Calculated properties

Calculations on the H interstitial at SiO2/4H-SiC interfaces on the two polar faces (1.2 Å into the amorphous SiO2 from interface 1, the Si face, (0001), of 4H-SiC against SiO2, bonded to 1 C at charge +2, bonded to 1 Si at charge -1) with HSE06 hybrid DFT (remark: one site in one model; this method missed its lab check) yield an isotropic part of the C-13 hyperfine tensor on the atom with the most spin, charge state +2 of 71.0 MHz.